Calculated properties

At the HSE06 on r2SCAN geometries level, a Zn atom (bonded to 6 O; 3.81 Å from the defect) at an O vacancy (charge 0; the missing O was bonded to 2 Ga and 1 Zn; nearest metals Ga at 1.1 Å, Zn at 2.1 Å, Ga at 2.8 Å, Ga at 3.0 Å and Ga at 3.2 Å) in am-InGaZnO4 (remark: such values missed their lab check; a learned potential made the glass) shows a ⁶⁷Zn NMR quadrupolar coupling parameter C_Q of 9.6 MHz.